Simulation summary

| compound | symmetry | case | functional | remark | result | measured |
|---|---|---|---|---|---|---|
| Al(N(CH3)2)(acac) adsorbed on Al-terminated θ-CuAl2(001) | - | acac: acetylacetonate | rev-vdW-DF2 | - | shortest bond from adsorbate Al to surface Al 2.56 Å; shortest bond from adsorbate C to surface Al 2.14 Å; shortest bond from adsorbate O to surface Al 1.88 Å; shortest bond from adsorbate N to surface Al 2.05 Å; longest C-C bond length within the adsorbate 1.52 Å; longest Al-O bond length within the adsorbate 1.82 Å | - |
| HfO2 (Pca2₁) | - | (001) film at -3% biaxial strain | GGA-PBEsol | not checked against measurements | theoretical band gap 4.28 eV | - |
| adsorbate-free (111) surface of CoSi2 with Si/Co/Si as its top three atomic layers | - | O atom (bonded to C and Al, and to Si of the surface) of intact adsorbed AlMe2(OiPr), coverage 0.91 per nm² | PBEsol ΔSCF on r²SCAN+rVV10 geometries | its lab check passed, but had no case like this; at best metastable, as a reacted form is lower | core-level O 1s binding energy (from the Fermi level, calibrated to one measured line) 532.14 eV | - |
| solid Al2(NHtBu)2(NMe2)4 | - | molecular crystal, space group P21/c, 2 formula units per primitive cell | rev-vdW-DF2 | - | density 1.117 g/cm³; lattice constant along the unique axis 15.509 Å | - |
| transition state of the gas-phase oxygen transfer WOCl4 + CO → WCl4 + CO2 | - | triplet path | ωB97X-D3(BJ) | - | magnitude of the imaginary frequency 151 cm-1; total Hirshfeld charge on the first reactant's atoms -0.08 e; net spin population on the first reactant's atoms 1.83 | - |
| aqueous Si–Si hydrolysis of the silicon model cluster SiH(OH)2–SiH3 | - | 3 further explicit waters, in pure water, direct path with no adduct | DLPNO-CCSD(T)/CBS//B3LYP-D4 plus ωB97M-V/SMD solvation | this method missed its lab check | Gibbs energy barrier at 25 °C (largest rise from the reactants or any minimum reached first) 106.9 kJ/mol; log10 of the Eyring rate per bond in s⁻¹ (25 °C, in pure water) -5.9 | - |
| bixbyite indium(III) oxide | Ia-3, #206 | Co in an interstitial position | r²SCAN | - | Bader charge of the Co atom (defect charge +4) 1.54 e; Bader charge of the Co atom (defect charge +3) 1.31 e; Bader charge of the Co atom (defect charge +2) 1.20 e; Bader charge of the Co atom (defect charge +1) 0.80 e | - |
| gaseous HfCl3(OH)⁺ | - | doublet, cation of: trichloro(hydroxo)hafnium | ωB97X-D3(BJ) | - | Hirshfeld charge on the Hf atom 0.94 e; least positive Hirshfeld charge on one Cl atom -0.08 e; most positive Hirshfeld charge on one Cl atom 0.11 e; Hirshfeld charge on the hydroxo ligand -0.07 e; Hirshfeld spin population on the Hf atom 0.00; lowest Hirshfeld spin population on one Cl atom 0.00 | - |
| hydroxylated m-ZrO2(-111) with 4.5 bridging OH/nm² | - | full inhibitor layer of butanethiol (bound by BuSH + OH* → C4H9S* + H2O), 1.33 nm² cell, 3.0 molecules per nm² | HSE06-D3(BJ)//r²SCAN+rVV10 | r2SCAN+rVV10 missed its lab check on layers' densities and losses | mean reaction energy per molecule -0.58 eV; reaction energy of putting back the most weakly held molecule -0.36 eV | - |
| 4H-silicon carbide | - | Be dopant on a Si site, in its lowest form at each charge | r²SCAN | the spin is unsure; not checked against measurements | transition level above valence band (0/-1) 0.27 eV; pressure coefficient of the transition level's height above the valence band (0/-1) 4 meV/GPa; pressure coefficient of the transition level's depth below the conduction band (0/-1) -2 meV/GPa | SiC (6H, P63mc): defect level above the valence band = 0.38 eV (for Be, acceptor, Hall analysis) |
| gaseous WBr4 | - | name: tungsten tetrabromide | binary-encounter-Bethe (BEB) theory on Hartree-Fock orbitals with an ωB97M-V threshold | not checked against measurements; Hartree-Fock's electronic state may differ from DFT's | total electron-impact ionization cross section at 70 eV 19.4 Å²; total electron-impact ionization cross section at 100 eV 18.3 Å²; total electron-impact ionization cross section at 200 eV 13.9 Å²; total electron-impact ionization cross section at 500 eV 7.89 Å²; total electron-impact ionization cross section at 1000 eV 4.72 Å² | - |
| gas-phase reaction ZnMe(iPr) → ZnHMe + propene | - | - | ωB97M(2)//PBE0-D3(BJ) | not checked against measurements | reaction enthalpy at 298 K 84.6 kJ/mol | - |
| reaction [SnF(OH)4(H2O)]⁻ (octahedral, singlet) → [SnF(OH)4]⁻ (trigonal bipyramidal, singlet) in water | - | balanced by liquid water | ωB97M-V/SMD//B3LYP-D4 with 12 explicit outer waters and a learned potential's vibrations | not checked against measurements; unsure by about 10 kJ/mol | standard Gibbs energy change at 25 °C 32.0 kJ/mol | - |
| amorphous form of InGaZnO4 | - | In atom (with a share of the trapped electrons; neighbours O at 2.07 and 2.19 Å; nearest metal Zn at 2.67 Å; 1.97 Å from the defect) at an O vacancy holding one H (charge -1; as H on metal; the missing O was bonded to 3 In and 1 Zn; nearest metals Zn at 1.6 Å, In at 2.0 Å, In at 2.3 Å, In at 2.5 Å and Ga at 3.6 Å) | r²SCAN | not checked against measurements; a learned potential made the glass; metals trap two of the electrons, and in HSE06 such forms are almost never as stable as charge +1; without the cell's charged background, about 0.2 eV higher per unit of positive charge; with the core hole its sign may differ | initial-state In 1s binding-energy shift (relative to its element's mean in the defect-free film) 0.46 eV; initial-state In 1s binding-energy shift (relative to the same atom without the defect) 0.19 eV | - |
| Hf(NEt2)4 adsorbed on α-cristobalite SiO2(101) with 2.4 OSiMe3 and 2.4 OH per nm² | - | coverage 0.61 per nm², intact | rev-vdW-DF2//r²SCAN+rVV10 | not checked against measurements; one of several forms of this termination | adsorption energy (negative if bound) -0.76 eV | - |
| zirconium nitride | Fm-3m, #225 | Co in an interstitial position | r²SCAN | not checked against measurements | solution energy (against bulk Co) 6.06 eV | - |
| protonolysis channel of the gas-phase RhCl(CO)2 + CH3CH(CH3)OH reaction leading to Rh(CH3CH(CH3)O)(CO)2 + HCl | - | - | CCSD(T)//ωB97X-D3(BJ) | the same calculation in ωB97M-V missed its lab check on transition metals' reaction enthalpies | reaction enthalpy at 298 K 37.6 kJ/mol | - |
| gas-phase reaction SiCl(CH3)3 + Si(NH2)4 → Si(CH3)3(NHSi(NH2)3) + HCl | - | second reactant: a molecular model of an amino group; surface modeled: silicon nitride | PBE0-D3(BJ)//ωB97X-D3(BJ) | not checked against measurements | transition-state enthalpy at 298 K (relative to the separated reactants, singlet path, step 2 of 2) -5.4 kJ/mol | - |
| clean Co(0001) | - | F atom (bonded to C; one of 6 alike) of intact adsorbed hexafluorobutadiene, coverage 1.19 per nm² | RPBE ΔSCF on r²SCAN+rVV10 geometries | its lab check passed, but had no case like this | core-level F 1s binding energy (from the Fermi level, calibrated to one measured line) 686.04 eV | - |
| clean Ru(0001) | - | Hf atom (in C11H13Hf; bonded to H and 11 C, and to 2 Ru of the surface) of reacted HfCp2Me2 (split into C11H13Hf (on Ru) and CH3 (on Ru)), coverage 0.99 per nm² | PBEsol ΔSCF on r²SCAN+rVV10 geometries | its lab check passed, but had no case like this; its calibration, in a metal, may not carry over; other products may be lower; less sure for a transition metal in a compound | core-level Hf 4f7/2 binding energy (from the Fermi level, calibrated to one measured line) 15.41 eV | - |
| elementary step AlBr2* → AlBr* + Br* at the Al/Sc-terminated (111) surface of Al3Sc | - | - | harmonic transition-state theory on optB88-vdW//rev-vdW-DF2 | the same calculation in rev-vdW-DF2 missed its lab check on barriers | log10 of the forward rate constant in s⁻¹ (200 °C) 11.3; log10 of the forward rate constant in s⁻¹ (300 °C) 11.5; log10 of the forward rate constant in s⁻¹ (400 °C) 11.7; log10 of the backward rate constant in s⁻¹ (300 °C, per site at unit coverages) 10.4 | - |
| clean Cu(111) | - | ordered monolayer of the phosphonic acid C12H27O3P (R-PO(OH)2 → RPO3* + H2, R = dodecyl), 3.64 molecules per nm², 1 per cell | r²SCAN+rVV10 on rev-vdW-DF2 geometries | not checked against measurements | reaction energy per molecule (from the uncoated surface and the gas, negative if favourable) -1.53 eV; work function of the uncoated surface 4.95 eV | - |
| beta-silicon nitride | - | defect pair of a P dopant on a Si site and a P dopant on a Si site, charge -1, spin 1/2, about C1 symmetry, nucleus: Si with 4 N at 1.73 to 1.76 Å, 2.99 Å from the atom with the most spin | HSE | this charge is never the stable one; the isotropic part lacks core polarization | isotropic ²⁹Si hyperfine coupling a -33.8 MHz; axial ²⁹Si hyperfine coupling b (A∥ = a + 2b) -1.64 MHz | - |
| C | Fd-3m | Al on C's site, charge -1, no free-carrier scattering, 1e20 defects/cm³, 300 K, relaxation-time approximation | r²SCAN + T-matrix and Boltzmann transport | this method missed its lab check on dopants that give free carriers | phonon frequency (below which 50% of the heat is carried) 5.9 THz; phonon mean free path (below which 50% of the heat is carried) 1400 nm | - |
| CH2CCH2 on the (111) surface of iridium | - | - | optB88-vdW//rev-vdW-DF2 | the same calculation in rev-vdW-DF2 missed its lab check on binding energies | harmonic free energy of adsorption at 10 Pa (200 °C) -1.14 eV; harmonic free energy of adsorption at 10 Pa (300 °C) -0.87 eV; harmonic free energy of adsorption at 10 Pa (400 °C) -0.60 eV | - |
| P in place of one Ni atom 0.3 Å below the Ni/Si-terminated NiSi(111) surface | - | axes b < a < c, P relaxes off the site | BEEF-vdW on rescaled rev-vdW-DF2 geometries | the same calculation in rev-vdW-DF2 missed its lab check on pure metals | substitution energy (P taken from gaseous PH3 minus 3/2 H2, Ni returned to ferromagnetic solid Ni) 0.19 eV; segregation energy (from the like site 4.0 Å deep, negative if this site is favored) -2.19 eV | - |
| ZnO (wurtzite), Be content 8.33% of cation sites | - | (0001) film at +2% biaxial strain, one quasi-random Zn44Be4O48 cell | GGA-PBEsol | the same calculation in r2SCAN+rVV10 missed its lab check | optical permittivity perpendicular to c 4.88; optical permittivity along c 4.90 | - |
| clean RuAl(110) surface after uptake of 8.0 I atoms/nm² | - | reaction I(g) → I(surface), 1.00 nm² cell | r²SCAN+rVV10 | this method missed its lab check; r2SCAN+rVV10's magnetism here may be an artefact | mean reaction energy (from zero up to this coverage) -2.92 eV | - |
| amorphous InGaZnO_x (In/Ga/Zn molar ratio 4/2/3) | - | O atom (neighbours Ga at 1.82 Å (which has 4 O), Ga at 1.85 Å (4 O), In at 2.07 Å (5 O); 2.33 Å from the defect) at an O vacancy (charge +2; the missing O was bonded to 2 In, 1 Ga and 1 Zn; nearest metals Ga at 2.0 Å, In at 2.1 Å, In at 2.5 Å, Zn at 2.6 Å and Zn at 3.2 Å), 1 eV broadening, energy scale calibrated to ZnO's measured peak | LAK with a full core hole on r²SCAN geometries | such values missed their lab check; a learned potential made the glass | onset of the O K-edge absorption (where the cross-section reaches 0.25 Mb) 532.43 eV; centroid of the O K-edge absorption (over 528 to 548 eV) 538.98 eV; peak energy of the O K-edge absorption (the only peak) 535.0 eV | - |
| Sn(OH)3(OSn(OH)3) → Sn(OH)3(OP(O)(OH)2) step in water (H3PO4 consumed, Sn(OH)4 produced) | - | undissociated molecules at 1 mol/L in pure water, no explicit solvent | r²SCAN-D4/SMD//B3LYP-D4 | checked against only a few measurements | Gibbs energy of reaction at 25 °C -14.6 kJ/mol | - |
| reaction Ti(CH3CH(CH3)O)3(NH2)* → Ti(CH3CH(CH3)O)3(NH)* + H* on N/Ti-terminated TiN(100) | - | - | r²SCAN+rVV10//rev-vdW-DF2 | the same calculation in rev-vdW-DF2 missed its lab check | activation barrier from the adsorbed reactant 1.44 eV | - |
| gaseous GeCl4⁻ | - | doublet, anion of: germanium tetrachloride | ωB97X-D3(BJ) | - | Hirshfeld charge on the Ge atom 0.23 e; least positive Hirshfeld charge on one Cl atom -0.35 e; most positive Hirshfeld charge on one Cl atom -0.26 e; Hirshfeld spin population on the Ge atom 0.39; lowest Hirshfeld spin population on one Cl atom 0.07; highest Hirshfeld spin population on one Cl atom 0.23 | - |